First-principles data

Within DFT-HSE06, N on O's site near the interface of amorphous Al2O3 on amorphous InGaZnO4 (0.6 Å into the amorphous InGaZnO4 from interface 2, at a site bonded to 1 Al + 1 Ga + 1 In) (remark: one site in one model; a metastable level; the glass itself may hold the carrier; includes a wider rearrangement of the stack; not converged with the cell's size; an unsure charge correction; its depth differs with its charge; this method missed its lab check; includes rebonding) is found to have a Franck–Condon (vertical) transition level from charge +4 to +5, above E_v of a-InGaZnO4 of 0.21 eV, an ionic relaxation energy in charge state +5 after a vertical transition from charge state +4 of 1.74 eV and a mass-weighted distortion ΔQ (+5/+4) of 8.9 amu^½ Å.